First-principles data

Formula; System; Functional; Remark; Harmonic vibrational frequency of the band's lowest mode [cm⁻¹]; ω_harm (highest mode of the band) [cm⁻¹]; Band position in the harmonic approximation with the electric vector perpendicular to the surface [cm⁻¹]; IR frequency in the harmonic approximation, with the E-field along the surface [cm⁻¹]
Q³ α-cristobalite SiO2(101) surface (4.9 SiOH nm⁻²); "band of the bend of CH bonded to two C and Hf (the 4th highest in wavenumber of 4 such; 4 modes per cell) at the reacting site after the step O-H* + Hf(MeCp)2Me(OMe) → O-Hf(MeCp)2Me* + MeOH, 1.6 nm² cell"; r2SCAN+rVV10; "such values missed their lab check in r2SCAN+rVV10; the product may have lower forms"; 801; 846; 818; 810